Computed values

Hf2Ga3 [Fdd2, #43], r²SCAN meta-GGA geometry, axes labelled b, a, c from longest to shortest; r2SCAN + Boltzmann transport with a constant mean free path (remark: not checked against measurements); orbital contribution to the transverse MR ratio (3-axis avg., B·λ = 100 T·nm) 1.4 %; orbital contribution to the transverse MR ratio (3-axis avg., B·λ = 1000 T·nm) 37 %; longitudinal orbital MR ratio [ρ(B) − ρ(0)]/ρ(0) at Bℓ = 100 T nm, three-axis mean 0.51 %; longitudinal orbital MR ratio [ρ(B) − ρ(0)]/ρ(0) at Bℓ = 1000 T nm, three-axis mean 14 %
palladium ditelluride (PdTe2) [P-3m1, #164], r2SCAN-relaxed structure; HSE (remark: without dispersion, so weakly bound layers or chains may lie too far apart); product of bulk resistivity and electron mean free path for current along a, with constant mean free path 14.3 ×10⁻¹⁶ Ω m²; ρλ along the c axis at constant λ 16.0 ×10⁻¹⁶ Ω m²; resistivity times electron mean free path (same λ for all states, from the directional mean of the conductivity) 14.9 ×10⁻¹⁶ Ω m²
zinc-blende gallium(III) arsenide, barium-on-gallium substitution, q = -1, Ba relaxed off-site, no electron–phonon scattering, defect density 1e20 cm⁻³; r2SCAN + T-matrix and Boltzmann transport (remark: this method missed its lab check on dopants that give free carriers; the defect's scattering is probably a little low; rough, as an atom is too loosely held to be harmonic); mean inverse phonon lifetime at 0.5 THz from defect-induced force-constant changes alone 1.7 ns⁻¹; mean inverse phonon lifetime at 1 THz from defect-induced force-constant changes alone 32 ns⁻¹; mean inverse phonon lifetime at 1.5 THz from defect-induced force-constant changes alone 81 ns⁻¹; mean inverse phonon lifetime at 2 THz from defect-induced force-constant changes alone 110 ns⁻¹; mean inverse phonon lifetime at 3 THz from defect-induced force-constant changes alone 73 ns⁻¹; mean inverse phonon lifetime at 4 THz from defect-induced force-constant changes alone 21 ns⁻¹
beta-Ga2O3 [C2/m], C on O's site next to Si on Ga's site, in its lowest form at each charge; HSE (remark: the supercell may bias an open shell's anisotropy; not checked against measurements); slope of the defect formation energy versus biaxial strain in the (001) plane (tensile positive) for charge state 0 -66 meV/%; strain coefficient of the formation energy for uniaxial stress along [100], tension positive, charge state q = 0 -7 meV/%
reaction C6H6* → CHCHCHCHCHCH* on W(110); harmonic transition-state theory on rev-vdW-DF2 (remark: this method missed its lab check on barriers); log10(k1/s⁻¹), forward step, T = 200 °C 3.1; log10(k1/s⁻¹), forward step, T = 300 °C 4.8; log10(k1/s⁻¹), forward step, T = 400 °C 6.0; log10(k_rev/s⁻¹) at 300 °C 0.0; log10 of the reactive sticking probability at 300 °C 0.0
the first intermediate in the aqueous cleavage of the Si-O bond of Si(NH2)3-OSiH3 (a cluster model of silicon oxynitride) by HF, 3 further explicit waters, etchant at 1 mol/L, associative path; at this point: adduct; ωB97M-V/SMD//B3LYP-D4; Si(central)–O(leaving) Wiberg index 0.64; intrinsic atomic orbital partial charge on the central silicon atom 1.76 e; leaving O atom charge (IAO) -1.03 e
wurtzite zinc(II) oxide, aluminum-on-zinc substitution paired with a magnesium-on-zinc substitution, charge +1, atom: O with 1 Al at 1.79 Å, 1 Mg at 2.01 Å and 2 Zn at 2.05 Å, 1.8 Å from the defect; HSE06 ΔSCF on r2SCAN geometries (remark: such values missed their lab check); ΔEB(O 1s) relative to the perfect crystal 1.10 eV
C14 Laves phase KAu2 [P63/mmc, #194], r2SCAN-relaxed structure; GGA-PBEsol; ballistic conductance per unit area across the (0001) plane 0.310 ×10¹⁵ S/m²; ballistic conductance per unit area across the (10-10) plane 0.334 ×10¹⁵ S/m²; ballistic conductance per unit area across the (11-20) plane 0.349 ×10¹⁵ S/m²; ballistic conductance per unit area across the (10-11) plane 0.378 ×10¹⁵ S/m²
S_Sn point defect in suspended monolayer 1T-SnS2; rev-vdW-DF2 (remark: such values missed their lab check); transition level (2+/0) above Ev -0.11 eV; transition level (2+/0) below Ec 1.59 eV; (+2/0) charge transition level relative to the vacuum level -7.05 eV
elementary step cyclo[CCH(O)CHCHCHCH]* → cyclo[CCCH(O)CHCHCH]* + H* on the Ru(10-11) surface; rev-vdW-DF2; transition-state C–H bond length for the bond being broken 1.58 Å; magnitude of the TS imaginary frequency with the slab atoms held fixed 929 cm^-1; total net Bader charge of the adsorbed species in the TS geometry -1.25 e; ZPE correction to the forward barrier -0.15 eV
F_O in amorphous In-Ga-Zn-O (In:Ga:Zn = 2:1:1), site: O, original neighbors: Ga 1.86 Å, Ga 1.88 Å, Zn 2.10 Å, In 2.14 Å, Fermi level: CBM, reference states: ½F2 and ½O2; HSE06 (relaxed in HSE06) (remark: a learned potential made the glass; not checked against measurements; one site in one model; includes a lasting rearrangement of the glass); defect formation energy, q = -1 2.84 eV
AlH(N(CH3)2)* dissociation to Al(N(CH3)2)* and H* on the Mo(110) surface; harmonic transition-state theory on rev-vdW-DF2 (remark: this method missed its lab check on barriers; a bond is so stretched that an adsorbate may be little more than its pieces); log10(k1/s⁻¹), forward step, T = 200 °C 12.9; log10(k1/s⁻¹), forward step, T = 300 °C 12.9; log10(k1/s⁻¹), forward step, T = 400 °C 12.9
Si-N cleavage in SiH(NH2)2-NHSiH3 (cluster model of H-rich nitride or polysilazane, etchant: OH⁻, solvent: water), with 3 extra explicit water molecules and 1 M etchant, via an associative route; LC-ωPBE-D3(BJ)/SMD//B3LYP-D4 (remark: this method missed its lab check; the change with temperature is unreliable; ωB97M-V's Si-N barriers are far below those from measured etch rates); log10 of the reaction rate per bond in 1/s from the Eyring equation at 80 °C with 1 M etchant 2.3
gas-phase DI process e⁻ + SiCl2(SH) → 2e⁻ + SiCl2⁺ + SH; r2SCAN-D4//ωB97X-D3(BJ) (remark: not checked against measurements); thermochemical threshold Eth(0 K) 11.60 eV
the transition state in the aqueous cleavage of the Zr-O bond of Zr(OH)3-OZr(OH)3 (a cluster model of ZrO2) by OH⁻, 3 further explicit waters, etchant at 1 mol/L, hydrolysis; at this point: Zr-O breaks; B3LYP-D4/C-PCM; zirconium–oxygen separation along the bond to the leaving group 3.104 Å; magnitude of the imaginary frequency ν‡ 111 cm^-1
trinickel silicide (Ni3Si) [Pm-3m, #221], V_Si–O complex, O neighboring 4 Ni, incl. Si vacancy formation, μ_O from H2O with H2 as product, μ_Si from pure Si; r²SCAN (remark: not checked against measurements); solution energy E_sol excluding zero-point energy 5.76 eV; solution energy E_sol including zero-point energy 5.52 eV
neutral N atom interacting with a neutral Hf atom in vacuum, lowest-energy state found, separate α and β spatial orbitals; scalar-relativistic r2SCAN; number of spin-up minus spin-down electrons with the atoms 0.2 Å apart 1; number of spin-up minus spin-down electrons with the atoms 0.25 Å apart 1; number of spin-up minus spin-down electrons with the atoms 0.3 Å apart 1; number of spin-up minus spin-down electrons with the atoms 0.35 Å apart 1; number of spin-up minus spin-down electrons with the atoms 0.4 Å apart 1; number of spin-up minus spin-down electrons with the atoms 0.45 Å apart 3
palladium (Pd) [Fm-3m, #225], In impurity on the (111) surface, substitutional In in the topmost Pd layer at the base of a close-packed step (type B, triangular microfacet), In–In spacing 8.2 Å along the step, unreconstructed vicinal (332) with 12.7 Å terraces; GGA-PBEsol; vertical distance above the unrelaxed step edge -2.08 Å; lateral offset from the unrelaxed step edge toward the lower terrace 0.90 Å; minimum In-Pd distance 2.70 Å
ordered Hf0.5Zr0.5O2 [Pc, #7], vacancy on the zirconium sublattice, polar orthorhombic phase, Hf and Zr in alternate (001) planes, charge -1, spin 1/2, about C1 symmetry, nucleus: O with 1 O at 1.32 Å, 1 Zr at 2.29 Å and 1 Hf at 2.38 Å, 1.32 Å from the atom with the most spin; DD-PBE0 on HSE06 geometries (remark: the state is in doubt); ¹⁷O Fermi contact term -35.5 MHz; anisotropic ¹⁷O hyperfine coupling constant b (A∥ = a + 2b) -60.8 MHz; quadrupolar coupling constant χ of oxygen-17 -14.2 MHz; Voronoi spin population of the atom 0.340 electrons
a-InGaO (In:Ga = 1:5), O atom (bonded to 2 In and 2 Ga; 3.09 Å from the defect) at an O vacancy holding one H (charge -1; as H on metal; the missing O was bonded to 1 In and 3 Ga; nearest metals Ga at 1.5 Å, Ga at 2.1 Å, Ga at 2.1 Å, In at 2.3 Å and In at 3.5 Å); LAK on r2SCAN geometries (remark: such values missed their lab check; a learned potential made the glass; metals trap two of the electrons, and in HSE06 such forms are almost never as stable as charge +1); electric quadrupole coupling constant C_Q of the O-17 nucleus 2.86 MHz
gas-phase reaction SiMe3Cl + HF → SiMe3F + HCl; ωB97M-V//PBE0-D3(BJ) (remark: not checked against measurements; the barrier from the reactants' complex may be much higher); ΔH‡ (298 K), one step, relative to separated reactants 105.4 kJ/mol; Gibbs free energy of activation at 298 K and 1 bar (one step, relative to separated reactants) 145 kJ/mol; Gibbs free energy of activation at 500 K and 1 bar (one step, relative to separated reactants) 174 kJ/mol; Gibbs free energy of activation at 700 K and 1 bar (one step, relative to separated reactants) 203 kJ/mol
Cu(100) under 3% of biaxial compression; GGA-PBEsol; work function Φ 4.7 eV
adsorbate-free Ir (111) facet, Cl atom (in Cl2In; bonded to In, and to Ir of the surface) of reacted InCl3 (split into Cl2In (on Ir) and Cl (on Ir)), adsorbate coverage of 0.98 per nm²; r2SCAN on r2SCAN+rVV10 geometries (remark: other products may be lower); Bader effective charge of chlorine in the ground state -0.49 e; final-state Bader charge of Cl, including the core-hole charge 0.01 e; ΔN_Bader of the adsorbate (core-hole state minus ground state, overestimates charge transfer) 0.64
a-InZnO (In:Zn = 1:1), In atom (bonded to 5 O at 2.06 to 2.21 Å) (the lower in coupling of 2 such), quenched sample no. 2, free of defects; r2SCAN with semicore states (remark: such values missed their lab check, which had only other elements; a learned potential made the glass); ¹¹⁵In NQCC (C_Q) -242 MHz
the gas-phase dissociative electron attachment e⁻ + WF6(NMe3) → WF6⁻ + NMe3; PBE0-D3(BJ)//ωB97X-D3(BJ) (remark: not checked against measurements); thermochemical threshold Eth(0 K) -2.58 eV
O in place of one Ni atom 0.7 Å below the Ni-terminated δ-Ni2Si(100) surface, axes b < a < c, O relaxes off the site; BEEF-vdW on rescaled rev-vdW-DF2 geometries (remark: the same calculation in rev-vdW-DF2 missed its lab check on pure metals; the clean slab may be magnetic); substitutional defect formation energy E_f (μ_O from gas-phase H2O minus H2, μ_Ni from the ferromagnetic elemental solid) 0.70 eV
CuAu-ordered GaAlAs2 [P-4m2], Au on Al's site, an ordered alloy, with the pure elements as reservoirs; HSE (remark: not checked against measurements); defect formation energy at mid-gap 2.68 eV; most stable charge state with the Fermi level at midgap -1 e; defect formation energy ΔHD,q (q = +1, EF = EV) 2.90 eV; defect formation energy ΔHD,q (q = 0, EF = EV) 3.05 eV; defect formation energy ΔHD,q (q = -1, EF = EV) 3.60 eV; defect formation energy ΔHD,q (q = -2, EF = EV) 4.58 eV
hafnon (hafnium orthosilicate), silicon on the hafnium site paired with a vacancy on the oxygen sublattice, charge +2, Cs symmetry, local vibrational mode: the 3rd highest of 5, mostly of atoms other than the defect's Si, in a phonon gap; PBEsol at r2SCAN's lattice (remark: its lab check passed, but had no case like this); harmonic wavenumber for a supercell of 96 lattice sites 773 cm^-1
Ni vacancy on Ni/Si-terminated fluorite NiSi2(331), bulk-terminated, minimum-surface-energy termination; GGA-PBEsol (remark: the same calculation in r2SCAN missed its lab check on pure metals' adatoms; its lowest form is Si vacancy plus Si on Ni's site; a lower path may exist; this ideal face wouldn't be stable in equilibrium); barrier height for migration along the [-110] direction 1.45 eV; transition state energy ETS along [-110] with the unreconstructed defect as the energy zero 1.25 eV
reduced-density amorphous InGaZnO4 (ρ = 5.24 g cm⁻³), Ga atom (bonded to 4 O at 1.83 to 1.90 Å), quenched sample no. 1, free of defects; r²SCAN (remark: such values missed their lab check; a learned potential made the glass); C_Q (e²qQ/h) of ⁷¹Ga 14.1 MHz; quadrupolar asymmetry parameter ηQ 0.60
gas-phase reaction Hf(NMe2)4(thf) → Hf(NMe2)4 + THF, thf: tetrahydrofuran; PBE0-D3(BJ); Hf-O internuclear distance to the outgoing ligand in the undissociated reactant 2.464 Å; Wiberg-Mayer bond order to the leaving group (total) 0.20; relaxed force constant of the cleaved bond, before cleavage 41 N/m; Bader charge of the leaving ligand in the reactant 0.01 e; non-ZPE-corrected dissociation energy to fragments in their unrelaxed geometries 84 kJ/mol
polar orthorhombic (Pca21) HfO2 with Tm on 12.5% of the cation sites and compensating vacancies on 3.12% of the O sites, fully relaxed, single Hf28Tm4O62 SQS; HSE; tr(ε^S)/3 (static, relative) 21.6; static k value along the long a-axis at fixed strain 18.6; clamped static relative permittivity along b 21.8; static dielectric constant parallel to the polarization axis c at constant strain 24.4